First-principles data

Formula & Space group & Method & Result \\
\hline
Hf4Bi3S & Pmmn, no. 59 & r2SCAN+rVV10 & Fermi-level density of states g(EF) in the presence of SOC 0.33 per eV per atom \\
Tm2YIn3Te6 & C2/m, no. 12 & r2SCAN+rVV10 & Fermi-level density of states g(EF) in the presence of SOC 0.013 per eV per atom \\
YSn4 & Imma, no. 74 & DFT (r2SCAN) & Fermi-level density of states g(EF) in the presence of SOC 0.42 per eV per atom \\
YAu6In & Pmm2 & DFT (r2SCAN) & Fermi-level density of states g(EF) in the presence of SOC 0.33 per eV per atom \\
TmOs2 & P63/mmc & DFT (r2SCAN) & Fermi-level density of states g(EF) in the presence of SOC 0.96 per eV per atom \\
In3Sn2Bi & P21/m, no. 11 & DFT (r2SCAN) & Fermi-level density of states g(EF) in the presence of SOC 0.45 per eV per atom \\
Sc4Ir2Ag & R-3m, no. 166 & DFT (r2SCAN) & Fermi-level density of states g(EF) in the presence of SOC 0.55 per eV per atom \\
LaIrSb & Pnma, no. 62 & DFT (r2SCAN) & Fermi-level density of states g(EF) in the presence of SOC 0.59 per eV per atom \\
Ac2Ga2S & R-3m & r2SCAN+rVV10 & Fermi-level density of states g(EF) in the presence of SOC 0.36 per eV per atom \\
Cu2PtSi & Immm, no. 71 & DFT (r2SCAN) & Fermi-level density of states g(EF) in the presence of SOC 0.27 per eV per atom; cohesive energy with SOC 4.65 eV atom⁻¹ \\
LaYBi2 & R-3m, no. 166 & r2SCAN+rVV10 & Fermi-level density of states g(EF) in the presence of SOC 0.16 per eV per atom \\
Sr2AuAs2 & C2/m, no. 12 & r2SCAN+rVV10 & Fermi-level density of states g(EF) in the presence of SOC 0.04 per eV per atom \\
TaPd2Au6 & C2/m, no. 12 & DFT (r2SCAN) & Fermi-level density of states g(EF) in the presence of SOC 0.59 per eV per atom \\
Ba2YTe3 & C2/m, no. 12 & r2SCAN+rVV10 & Fermi-level density of states g(EF) in the presence of SOC 0.36 per eV per atom \\
Ba2MgPt3Ge4 & P-4m2, no. 115 & DFT (r2SCAN) & Fermi-level density of states g(EF) in the presence of SOC 0.49 per eV per atom \\
Hf3ZrC2 & R-3m & DFT (r2SCAN) & Fermi-level density of states g(EF) in the presence of SOC 0.58 per eV per atom; cohesive energy with SOC 7.21 eV atom⁻¹ \\
Li5Sn2 & R-3m, no. 166 & DFT (r2SCAN) & Fermi-level density of states g(EF) in the presence of SOC 0.16 per eV per atom \\
V6RuIr & Amm2, no. 38 & DFT (r2SCAN) & Fermi-level density of states g(EF) in the presence of SOC 0.58 per eV per atom; cohesive energy with SOC 5.45 eV atom⁻¹ \\
BaSr6Ir & C2/c, no. 15 & DFT (r2SCAN) & Fermi-level density of states g(EF) in the presence of SOC 0.70 per eV per atom \\
La12RuIr6 & R-3, no. 148 & DFT (r2SCAN) & Fermi-level density of states g(EF) in the presence of SOC 0.53 per eV per atom; cohesive energy with SOC 5.41 eV atom⁻¹ \\
Pd6Ga2Sb & P-62m & DFT (r2SCAN) & Fermi-level density of states g(EF) in the presence of SOC 0.35 per eV per atom \\
Ti2PtZn & I4/mmm, no. 139 & DFT (r2SCAN) & Fermi-level density of states g(EF) in the presence of SOC 0.69 per eV per atom; cohesive energy with SOC 4.59 eV atom⁻¹ \\
Cs4AuSe & I41/amd, no. 141 & DFT (r2SCAN) & Fermi-level density of states g(EF) in the presence of SOC 0.47 per eV per atom \\
Rb2Zn5Sb4 & Cmcm, no. 63 & r2SCAN+rVV10 & Fermi-level density of states g(EF) in the presence of SOC 0.02 per eV per atom \\